According to GGA-PBEsol, RbBiTe2 (R-3m, No. 166) has a minimum optical phonon frequency ω_min at the Γ point (imaginary modes negative) of 55.47 1/cm. At the GGA-PBEsol level, SrP4 (P21/c, No. 14) shows an average volume per atom of 24.8 Å3/atom. At the DFT-LDA level, CsCuCl2 (P4/nmm, No. 129) shows an average electron effective mass of 0.52 m₀. At the HSE06 hybrid DFT level, Rb2HfCl2I4 (C2/m, No. 12) (uniaxially strained by +1% along [100]) shows a theoretical lowest direct band-gap energy E_dir of 3.421 eV. At the DFT-LDA level, BiSb3P4S4 (P1, No. 1) shows a theoretical band gap of 0.35 eV. According to TM, MgNiP (P-6m2, No. 187) has an average volume per atom of 14.4 Å3/atom. According to r²SCANh, BaCa2P2 (P-3m1) (+3% uniaxial strain along [11-20]) has a theoretical lowest direct band-gap energy E_dir of 2.365 eV, an E(ε) − E(0) of 4.776 meV/atom and a uniaxial stress (+ tensile, − compressive) of 1.662 GPa. According to HLE16, Ag2TlPO4 (I-42m, No. 121) has a hole conductivity effective mass (directional harmonic mean) of 1.933 m₀.